Computed values

According to r²SCAN+rVV10 with HSE06 band edges, N replacing Se (NSe) in monoclinic InSe has a unpaired electrons (charge 0) of 1 and a unpaired electrons (charge -1) of 0.00.

According to r²SCAN+rVV10 with HSE06 band edges, Sn on the Se site (SnSe) in alpha-SnSe (remark: further charges may be stable) has a unpaired electrons (charge +4) of 0.00, a unpaired electrons (charge 0) of 0.00, a unpaired electrons (charge -1) of 1 and a unpaired electrons (charge -2) of 0.00.

At the r²SCAN with HSE06 band edges level, Cl on F's site in cubic BaF2 (space group Fm-3m) (remark: further charges may be stable) shows a unpaired electrons (charge +3) of 1, a unpaired electrons (charge +2) of 0.00, a unpaired electrons (charge 0) of 0.00 and a unpaired electrons (charge -1) of 1.

According to r²SCAN+rVV10 with HSE06 band edges, a Mg vacancy (VMg) in Ba$_{2}$MgBi$_{2}$ (space group Cmc2$_{1}$) (remark: further charges may be stable) has a unpaired electrons (charge -1) of 1 and a unpaired electrons (charge -2) of 0.00.

According to r²SCAN+rVV10 with HSE06 band edges, N replacing Se (NSe) in SrLaAgSe$_{2}$S (space group Cmcm) (remark: further charges may be stable) has a unpaired electrons (charge 0) of 1 and a unpaired electrons (charge -1) of 0.00.

According to r²SCAN with HSE06 band edges, a Sn vacancy (VSn) in Ba$_{6}$SnNb$_{4}$O$_{18}$ (space group R-3m) has a unpaired electrons (charge +2) of 0.00, a unpaired electrons (charge +1) of 1 and a unpaired electrons (charge -4) of 0.00.

At the r²SCAN with HSE06 band edges level, Mg on Al's site in α-CaAlF5 (space group C2/c) (remark: further charges may be stable) shows a unpaired electrons (charge 0) of 1 and a unpaired electrons (charge -1) of 0.00.

According to r²SCAN with HSE06 band edges, F replacing O (FO) in Y$_{2}$WO$_{6}$ (space group P2$_{1}$2$_{1}$2$_{1}$) (Wyckoff position 4a (0.08, 0.84, 0.03)) has a unpaired electrons (charge +1) of 0.00 and a unpaired electrons (charge 0) of 1.

At the r²SCAN+rVV10 with HSE06 band edges level, Sb on Sn's site in SnS2 (space group R-3m) (site 3a at 0 0 0) shows a unpaired electrons (charge +1) of 0.00, a unpaired electrons (charge 0) of 1 and a unpaired electrons (charge -1) of 0.00.

According to r²SCAN with HSE06 band edges, a K vacancy (Vac$_{K}$) in K$_{3}$VO$_{3}$S (space group P2$_{1}$/m) (site multiplicity 2, Wyckoff letter e, coordinates 0.72 0.25 0.22) (remark: further charges may be stable) has a unpaired electrons (charge 0) of 1 and a unpaired electrons (charge -1) of 0.00.

According to r²SCAN+rVV10 with HSE06 band edges, Mg replacing Cu (MgCu) in CuC$_{2}$N$_{3}$ (space group Cmcm) has a unpaired electrons (charge +1) of 0.00, a unpaired electrons (charge 0) of 1 and a unpaired electrons (charge -1) of 0.00.

At the r²SCAN with HSE06 band edges level, Al on Hf's site in Hf3GeO8 (space group I-42m) (site 4d at 0 0.5 0.25) shows a unpaired electrons (charge +1) of 0.00, a unpaired electrons (charge 0) of 1 and a unpaired electrons (charge -1) of 0.00.

According to r²SCAN with HSE06 band edges, Li replacing Mg (LiMg) in Mg$_{4}$TiN$_{4}$ (space group P-1) (site multiplicity 2, Wyckoff letter i, coordinates 0.24, 0.98, 0.09) (remark: further charges may be stable) has a unpaired electrons (charge 0) of 1 and a unpaired electrons (charge -1) of 0.00.

At the r²SCAN+rVV10 with HSE06 band edges level, F replacing Se (FSe) in Cs$_{2}$Ac$_{2}$ZrSe$_{6}$ (space group C2/m) (Wyckoff position 8j (0.21, 0.15, 0.69)) (remark: further charges may be stable) shows a unpaired electrons (charge +1) of 0.00 and a unpaired electrons (charge 0) of 1.

According to r²SCAN with HSE06 band edges, Cl replacing O (Cl$_{O}$) in scheelite-type LuVO$_{4}$ has a unpaired electrons (charge +1) of 0.00 and a unpaired electrons (charge 0) of 1.

At the r²SCAN+rVV10 with HSE06 band edges level, Cd on the Al site (CdAl) in AgCd$_{2}$AlTe$_{4}$ (space group I-42m) shows a unpaired electrons (charge 0) of 1 and a unpaired electrons (charge -1) of 0.00.

At the r²SCAN with HSE06 band edges level, the B self-interstitial (B$_{i}$) in Sr$_{3}$B$_{2}$S$_{6}$ (space group C2/c) shows a unpaired electrons (charge +3) of 0.00, a unpaired electrons (charge +2) of 1, a unpaired electrons (charge +1) of 0.00, a unpaired electrons (charge 0) of 1, a unpaired electrons (charge -1) of 0.00 and a unpaired electrons (charge -2) of 1.

At the r²SCAN with HSE06 band edges level, H in an interstitial position (H$_{i}$) in wakefieldite (YVO$_{4}$) shows a unpaired electrons (charge +1) of 0.00 and a unpaired electrons (charge 0) of 1.

According to r²SCAN with HSE06 band edges, interstitial F in BaAuSF (space group Cmme) has a unpaired electrons (charge 0) of 1 and a unpaired electrons (charge -1) of 0.00.

According to r²SCAN with HSE06 band edges, F replacing O (FO) in Ba$_{2}$AlNbO$_{6}$ (space group Fm-3m) (remark: further charges may be stable) has a unpaired electrons (charge +1) of 0.00 and a unpaired electrons (charge 0) of 1.

According to r²SCAN with HSE06 band edges, vanadium replacing Li in Li$_{4}$WO$_{5}$ (space group P-1) (site multiplicity 2, Wyckoff letter i, coordinates 0.07, 0.19, 0.7) (remark: further charges may be stable) has a unpaired electrons (charge +4) of 0.00, a unpaired electrons (charge +3) of 1, a unpaired electrons (charge +2) of 2, a unpaired electrons (charge +1) of 3, a unpaired electrons (charge -1) of 3 and a unpaired electrons (charge -2) of 2.

At the r²SCAN with HSE06 band edges level, a Ti vacancy (VTi) in Mg$_{2}$Ti$_{3}$O$_{8}$ (space group P6$_{3}$mc) shows a unpaired electrons (charge +2) of 0.00, a unpaired electrons (charge 0) of 2, a unpaired electrons (charge -1) of 1, a unpaired electrons (charge -2) of 0.00, a unpaired electrons (charge -3) of 1 and a unpaired electrons (charge -4) of 0.00.

At the r²SCAN with HSE06 band edges level, N replacing O (NO) in LaAgOS (space group P4/nmm) (remark: The perfect crystal gains by a distortion that a defect or a carrier set off in another calculation, so it is probably unstable at 0 K, and these numbers are for the undistorted form) shows a unpaired electrons (charge +2) of 1, a unpaired electrons (charge +1) of 0.00 and a unpaired electrons (charge -1) of 0.00.

At the r²SCAN with HSE06 band edges level, the Mg self-interstitial (Mg$_{i}$) in alpha-Mg$_{2}$GeO$_{4}$ (remark: further charges may be stable) shows a unpaired electrons (charge +2) of 0.00, a unpaired electrons (charge +1) of 1 and a unpaired electrons (charge 0) of 0.00.

According to r²SCAN+rVV10 with HSE06 band edges, As on Se's site in Y2Se3 (space group Fddd) (site 32h at 0.12 0.37 0.21) has a unpaired electrons (charge +3) of 0.00, a unpaired electrons (charge 0) of 1 and a unpaired electrons (charge -1) of 0.00.

At the r²SCAN+rVV10 with HSE06 band edges level, As replacing Ge (AsGe) in β-GeSe$_{2}$ (space group P2$_{1}$/c) (site multiplicity 4, Wyckoff letter e, coordinates 0.16 0.5 0.3) shows a unpaired electrons (charge +1) of 0.00, a unpaired electrons (charge 0) of 1 and a unpaired electrons (charge -1) of 0.00.

According to r²SCAN with HSE06 band edges, Si replacing Al (SiAl) in Ca$_{3}$AlP$_{3}$ (space group Pnma) (remark: further charges may be stable) has a unpaired electrons (charge +1) of 0.00 and a unpaired electrons (charge 0) of 1.

At the r²SCAN+rVV10 with HSE06 band edges level, Se on the Hg site (SeHg) in HgZn$_{3}$Se$_{4}$ (space group Pmn2$_{1}$) (remark: further charges may be stable) shows a unpaired electrons (charge +1) of 1, a unpaired electrons (charge 0) of 0.00 and a unpaired electrons (charge -2) of 0.00.

According to r²SCAN with HSE06 band edges, vanadium on the La site in LaV$_{2}$O$_{6}$(IO$_{3}$) (space group Pbcm) (remark: further charges may be stable) has a unpaired electrons (charge +3) of 1, a unpaired electrons (charge +2) of 0.00, a unpaired electrons (charge +1) of 1 and a unpaired electrons (charge 0) of 2.

According to r²SCAN+rVV10 with HSE06 band edges, interstitial O in NbOF3 (space group Cmcm) has a unpaired electrons (charge +2) of 0.00, a unpaired electrons (charge +1) of 1, a unpaired electrons (charge 0) of 0.00 and a unpaired electrons (charge -2) of 0.00.

At the r²SCAN with HSE06 band edges level, N vacancy in SrMgP3O2N5 (space group P21/c) (site 4e at 0.32 0.02 0.7) (remark: further charges may be stable) shows a unpaired electrons (charge +1) of 0.00, a unpaired electrons (charge 0) of 1 and a unpaired electrons (charge -1) of 0.00.

At the r²SCAN with HSE06 band edges level, La replacing Li (LaLi) in rhombohedral LiNbO$_{3}$ (space group R3c) (remark: further charges may be stable) shows a unpaired electrons (charge +3) of 1, a unpaired electrons (charge +2) of 0.00 and a unpaired electrons (charge +1) of 1.